DFT results

Q: What does r²SCAN give for a neutral missing calcium atom (v_{Ca}) in Ca3Ga4Ru4 [I-43m, no. 217] (33-atom simulation cell)?
A: The mean outward shift of the defect site's first shell of neighbours is -0.058 Å and the largest shift of a host atom is 0.344 Å.

Task: estimate the HSE result for substitutional tellurium on the selenium site (Te_{Se}) in Bi2O2Se [I4/mmm, no. 139] (with 20% tellurium).
Answer: calculated widest gap near the Fermi level 0.953 eV and calculated gap between filled and empty levels 0.953 eV

Q: What does r²SCAN give for a neutral Al vacancy (site 1 of 3) in Ru6Al5P [Immm] (24-atom cell)?
A: The density of states within about 0.4 eV of the Fermi level is 0.693 states/eV per atom.

Q: What does N12-SX give for substitutional mercury on the aluminum site (Hg_{Al}) (site 2 of 2) in Al4Ga3N7 [C2/m, no. 12] (1 of 16 replaced)?
A: The calculated widest gap near the Fermi level is 1.885 eV, the calculated gap between filled and empty levels is 0.878 eV, the net spin moment of the cell is 1 μB and the largest spin moment on one atom is 0.185 μB.